Calculated properties

Within rVV10, TaWMo2S8 (P3m1) is found to have a minimum optical phonon frequency ω_min at the Γ point (imaginary modes negative) of 16.67 1/cm.

Within MACE-MPA-0 (machine-learned potential), Rb2TaCl3F (Immm) (remark: doubtful: it relaxed to a cell whose proportions differ from the given one's by over 8%) is found to have a G_VRH of 8.51 GPa, a Young's modulus (Voigt–Reuss–Hill average) of 22.16 GPa, a Poisson's ratio from the Hill-averaged bulk and shear moduli of 0.301, a longitudinal sound velocity vl (polycrystalline) of 2.671 km s⁻¹, a transverse acoustic velocity vT in polycrystalline form of 1.424 km s⁻¹ and a Debye temperature ΘD from the average sound velocity of 157.9 K.